compound, symmetry, method, result
BaSrAu2, P4/mmm, DFT (r2SCAN), barium 5p occupation number per atom 6.0; occupied Ba 5p band center relative to the Fermi level -14.30 eV; gold 5d occupation number per atom 9.9; occupied Au 5d band center relative to the Fermi level -4.60 eV
C8H24Ge4MnN2S10, "I-4, no. 82", r2SCAN+rVV10, germanium 4s occupation number per atom 1.2; VBM-referenced center of mass of the occupied Ge 4s partial DOS -10.53 eV; germanium 4p occupation number per atom 1.5; VBM-referenced center of mass of the occupied Ge 4p partial DOS -4.18 eV; carbon 2p occupation number per atom 3.1; VBM-referenced center of mass of the occupied C 2p partial DOS -6.36 eV
Y2ScIn9, P4/mmm, DFT (r2SCAN), yttrium 4d occupation number per atom 2.4; occupied Y 4d band center relative to the Fermi level -2.24 eV; scandium 3d occupation number per atom 2.0; occupied Sc 3d band center relative to the Fermi level -1.69 eV; indium 5s occupation number per atom 1.1; occupied In 5s band center relative to the Fermi level -5.57 eV
Sc4SbSe2, "Cmcm, no. 63", DFT (r2SCAN), scandium 3d occupation number per atom 2.0; occupied Sc 3d band center relative to the Fermi level -2.26 eV; antimony 5s occupation number per atom 1.6; occupied Sb 5s band center relative to the Fermi level -10.08 eV; antimony 5p occupation number per atom 4.0; occupied Sb 5p band center relative to the Fermi level -3.21 eV
Au7GaAl2, "C2/c, no. 15", DFT (r2SCAN), gold 5d occupation number per atom 9.7; occupied Au 5d band center relative to the Fermi level -5.03 eV; gallium 4s occupation number per atom 1.3; occupied Ga 4s band center relative to the Fermi level -7.27 eV; gallium 4p occupation number per atom 2.5; occupied Ga 4p band center relative to the Fermi level -4.39 eV
Ti2CoIr2CuGa2, "P-4m2, no. 115", DFT (r2SCAN), copper 3d occupation number per atom 9.7; occupied Cu 3d band center relative to the Fermi level -3.54 eV; gallium 4s occupation number per atom 1.2; occupied Ga 4s band center relative to the Fermi level -7.86 eV; gallium 4p occupation number per atom 2.7; occupied Ga 4p band center relative to the Fermi level -4.03 eV
La4ZrZn5, "P4/mmm, no. 123", DFT (r2SCAN), zinc 3d occupation number per atom 9.9; occupied Zn 3d band center relative to the Fermi level -7.23 eV
Ba2AgGe2Si, "Fmmm, no. 69", DFT (r2SCAN), germanium 4p occupation number per atom 3.4; occupied Ge 4p band center relative to the Fermi level -2.60 eV; silicon 3p occupation number per atom 3.4; occupied Si 3p band center relative to the Fermi level -2.73 eV
SrFeTeO6, "C2, no. 5", r2SCAN+U, iron 3d occupation number per atom 5.6; VBM-referenced center of mass of the occupied Fe 3d partial DOS -5.81 eV; tellurium 5s occupation number per atom 0.7; VBM-referenced center of mass of the occupied Te 5s partial DOS -9.52 eV; tellurium 5p occupation number per atom 1.2; VBM-referenced center of mass of the occupied Te 5p partial DOS -5.49 eV
NiPt3, "C2/m, no. 12", DFT (r2SCAN), nickel 3d occupation number per atom 8.6; occupied Ni 3d band center relative to the Fermi level -2.28 eV; platinum 5d occupation number per atom 9.0; occupied Pt 5d band center relative to the Fermi level -3.53 eV
KCu2AsBr6, "R-3, no. 148", r2SCAN+rVV10, arsenic 4p occupation number per atom 2.4; bromine 4p occupation number per atom 5.4; VBM-referenced center of mass of the occupied Br 4p partial DOS -3.08 eV
HfZr2IrAg2Al3, "Amm2, no. 38", DFT (r2SCAN), silver 4d occupation number per atom 9.6; occupied Ag 4d band center relative to the Fermi level -5.72 eV; aluminum 3p occupation number per atom 2.5; occupied Al 3p band center relative to the Fermi level -3.10 eV